First-principles data

Co3Cu in No. 194; PET-OMat-S (machine-learned potential); lowest optical phonon at the zone centre (negative if imaginary) 118.7 cm⁻¹
AlBi3Mo4N12 in C2; PET-OMAD-S (machine-learned potential); lowest optical phonon at the zone centre (negative if imaginary) 55.65 cm⁻¹
IrCo5Pt2 in No. 38; MACE-MPA-0 (machine-learned potential); lowest optical phonon at the zone centre (negative if imaginary) 75.75 cm⁻¹
LiScRhPt in No. 216; PET-MAD-S 1.6 (machine-learned potential); lowest optical phonon at the zone centre (negative if imaginary) 139.0 cm⁻¹
Ru2RhAgAl6 in No. 38; PET-OMat-S (machine-learned potential); lowest optical phonon at the zone centre (negative if imaginary) 66.95 cm⁻¹
Sr4PbSe5 in No. 139; SevenNet-l3i5 (machine-learned potential); lowest optical phonon at the zone centre (negative if imaginary) 27.75 cm⁻¹
NiRu6Al in No. 123; GGA-PBEsol; lowest optical phonon at the zone centre (negative if imaginary) 82.68 cm⁻¹
TaW6Co in No. 123; GGA-PBEsol; lowest optical phonon at the zone centre (negative if imaginary) 110.3 cm⁻¹
CoLi7 in No. 225; r2SCAN meta-GGA (remark: not the ground state; doubtful); lowest optical phonon at the zone centre (negative if imaginary) 107.1 cm⁻¹
AgBGeSe4 in I-4; MACE-MPA-0+D3(BJ) (machine-learned potential); lowest optical phonon at the zone centre (negative if imaginary) 53.26 cm⁻¹
CaLuSi2 in Amm2; HSE06 hybrid DFT; lowest optical phonon at the zone centre (negative if imaginary) 137.8 cm⁻¹
InGaAlSb3 in P3m1; r2SCAN meta-GGA; lowest optical phonon at the zone centre (negative if imaginary) 36.66 cm⁻¹
Zr5Mn3 in No. 123; PET-OMat-S (machine-learned potential); lowest optical phonon at the zone centre (negative if imaginary) 25.15 cm⁻¹
MgTa2Pt4Zn in No. 166; PET-OMat-S (machine-learned potential); lowest optical phonon at the zone centre (negative if imaginary) -28.68 cm⁻¹
AgMnPO5 in No. 2; MACE-MPA-0 (machine-learned potential); lowest optical phonon at the zone centre (negative if imaginary) -41.32 cm⁻¹
Sr6ZnIn in Cmmm; SevenNet-l3i5 (machine-learned potential); lowest optical phonon at the zone centre (negative if imaginary) 41.17 cm⁻¹
Ti4Mn3Fe in P4/mmm; PET-OMat-S (machine-learned potential); lowest optical phonon at the zone centre (negative if imaginary) 76.27 cm⁻¹
CaZnSb2 in No. 139; r2SCAN meta-GGA; lowest optical phonon at the zone centre (negative if imaginary) -88.43 cm⁻¹
cesium metaniobate in No. 160; GGA-PBEsol; lowest optical phonon at the zone centre (negative if imaginary) 153.2 cm⁻¹; mean electronic relative permittivity 4.955; long-wavelength refractive index (mean over directions) 2.226; birefringence (extraordinary less ordinary index) -0.190
Ta4Co3 in No. 191; EAM (force field); lowest optical phonon at the zone centre (negative if imaginary) 74.39 cm⁻¹
Cs2AgAuSe2 in No. 187; r2SCAN meta-GGA; lowest optical phonon at the zone centre (negative if imaginary) 33.21 cm⁻¹
C12H16Cl2CuN4O8 in P-1; r2SCAN+D3(BJ); lowest optical phonon at the zone centre (negative if imaginary) 39.30 cm⁻¹
NbRu5Si4 in No. 123; PET-OMat-S (machine-learned potential); lowest optical phonon at the zone centre (negative if imaginary) 40.66 cm⁻¹
BaPbO2 in P4/mmm; MACE-MPA-0 (machine-learned potential); lowest optical phonon at the zone centre (negative if imaginary) -260.6 cm⁻¹